Mo3Al (space group Pm-3n), vacancy-mediated migration of Co, substituting for Mo, as a complex with a vacant Mo site
functional: r²SCAN
remark: this method missed its lab check; an upper bound
extrinsic diffusion activation energy (fixed vacancy concentration): 2.66 eV

amorphous In-Ga-Zn oxide (In:Ga:Zn = 4:2:3), O atom (neighbours Ga at 1.86 Å (which has 4 O), Ga at 1.88 Å (5 O), Zn at 2.04 Å (5 O), Ga at 2.31 Å (5 O)), defect-free, quenched sample 6, 1 eV broadening, energy scale calibrated to ZnO's measured peak
functional: LAK with a full core hole on r2SCAN geometries
remark: not checked against measurements; a learned potential made the glass
O K-edge σ_abs at peak 1 of 2: 1.29 Mb
absolute height of the 2nd of 2 peaks in the oxygen K-edge absorption spectrum: 0.80 Mb

antiferrodistortive SrTiO3, Os atom occupying a Ti lattice site (Os(Ti)), charge +3, spin 1/2, about C1 symmetry, nucleus: O with 1 Os at 1.87 Å, 1 Ti at 2.16 Å and 2 Sr at 2.81 to 2.82 Å, 1.87 Å from the atom with the most spin, mean of 2 alike
functional: HSE06
remark: some of the distortion may be the host's own; the sign means little, as η is near 1
¹⁷O quadrupole coupling constant: 3.47 MHz
asymmetry parameter η: 0.90

In-Zn-O in the amorphous phase (In:Zn at. ratio 2:1), O atom (bonded to 3 In and 1 Zn at 1.95 to 2.28 Å), undefected host, quenched structure no. 3
functional: r²SCAN
remark: such values missed their lab check; a learned potential made the glass
¹⁷O NMR quadrupolar coupling parameter C_Q: -1.13 MHz
electric field gradient asymmetry parameter: 0.62

HfZrO4 (space group Pc), Co atom occupying a Hf lattice site (Co(Hf)), polar orthorhombic phase, Hf and Zr in alternate (001) planes, charge -3, spin 1, about C1 symmetry, nucleus: O with 1 Zr at 2.01 Å, 1 Hf at 2.04 Å and 1 Co at 2.07 Å, 2.07 Å from the atom with the most spin
functional: r2SCAN on HSE06 geometries
remark: in a test radical the isotropic part was over 25% off the all-electron value
¹⁷O A_iso: -12.0 MHz
axial component of the ¹⁷O hyperfine tensor, (A∥ − A_iso)/2: -1.66 MHz

HfO2 with the monoclinic P21/c structure and dual cation substitution by Ca (6.25%) and W (6.25%), zero stress, one Hf28Ca2W2O64 special quasirandom structure (SQS)
functional: r²SCAN
remark: not checked against measurements
ΔE vs. Pca2_1: -48.4 meV per formula unit

bare W(110) surface, reaction CCTBA → CO* + C11H10Co2O5* (dissociative adsorption), in-plane supercell area 1.13 nm²
functional: RPBE//r2SCAN+rVV10
remark: not checked against measurements; a bond of the adsorbed molecule has already changed
E_ads before reaction (negative = bound): -3.88 eV

B substituted for Si in the Σ5 (CSL) (210)[001] symmetric tilt grain boundary of Si (diamond structure), substituting for Si on the boundary plane, charge 0, one solute atom per 0.99 nm²
functional: r²SCAN
remark: not checked against measurements; a carrier is delocalized, so it depends on the cell's size
impurity segregation energy with respect to the substitutional position in bulk Si (negative = attractive): 0.13 eV

amorphous In-Ga-Zn oxide (In:Ga:Zn = 2:1:1), In atom (bonded to 5 O; to 4 O without the defect; 3.99 Å from the defect) at an O vacancy with one H 2.6 Å away (charge -1; as H on metal; the missing O was bonded to 2 In and 2 Zn; the metals nearest to the vacant site are Zn at 1.6 Å, In at 1.9 Å, In at 2.1 Å, Zn at 2.5 Å and Zn at 3.5 Å)
functional: LAK on r2SCAN geometries
remark: such values missed their lab check, which had only other elements; a learned potential made the glass; metals trap two of the electrons, and in HSE06 such forms are almost never as stable as charge +1
C_Q (e²qQ/h) of ¹¹⁵In: 238 MHz

In-Ga-O in the amorphous phase (In:Ga at. ratio 2:1), Ga atom (bonded to 5 O; 3.31 Å from the defect) at interstitial H (charge -1; as H on metal; nearest metals Ga at 1.7 Å, In at 2.2 Å, In at 2.8 Å, Ga at 2.9 Å and Ga at 3.1 Å)
functional: LAK on r2SCAN geometries
remark: such values missed their lab check; a learned potential made the glass; the structure isn't a minimum in HSE06; usually not the lowest form at this charge
C_Q (e²qQ/h) of ⁷¹Ga: -15.5 MHz

β-Ga2O3 (C2/m) with substitutional Se_Ga at a concentration of 1.6×10²¹ cm⁻³ (4.17% of Ga sites), periodic neutral impurity centers of C_1h symmetry, 4 O in the first coordination shell, pristine r2SCAN lattice vectors, non-SOC calculation
functional: r²SCAN
remark: not checked against measurements; another form is close in energy, and other methods may prefer it
calculated mean energy of the majority-spin Se p level in the gap relative to the VBM: 1.79 eV
calculated lowest energy of the majority-spin Se p-like state in the forbidden gap, measured from the valence-band maximum: 1.75 eV
calculated top of the majority-spin Se p level in the gap above the valence band edge: 1.82 eV
majority-spin Se p gap-state occupancy: 100 %
Se projection of the majority-spin Se p-like in-gap band: 46 %

corundum (Al2O3), complex of a Zr atom occupying an Al lattice site and a Zn atom occupying an Al lattice site (Zr(Al)–Zn(Al)), charge 0, atom: O with 2 Al at 1.84 Å, 1 Zr at 2.07 Å and 1 Zn at 2.30 Å, 2.1 Å from the defect
functional: r2SCAN ΔSCF
remark: such values missed their lab check
O 1s binding energy shift with respect to the pristine bulk: -0.47 eV
O 1s BE shift due to initial-state effects, relative to the perfect lattice: -0.09 eV
final-state relaxation contribution to the O 1s BE shift from the perfect-lattice value: -0.38 eV